First-principles data

Within WC, CuSeS (Pca2_1) (remark: doubtful: it includes the strain energy of another functional's geometry) is found to have a heat of formation of -0.09 eV/atom.